Task: estimate the DD-r2SCANH with spin-orbit coupling result for pyrite-type MgSe$_2$ [#205].
Answer: DD-r2SCANH minimum direct gap minus fundamental gap 0.13 eV

Q: What does r²SCAN give for Be3 Se4 Zn1 [#121]?
A: The crystallographic density D$_x$ is 4.59 g cm⁻³, the E$_{hull}$ (compound itself excluded from the hull) is 15 meV/atom and the cohesive energy per atom is 3.77 eV per atom.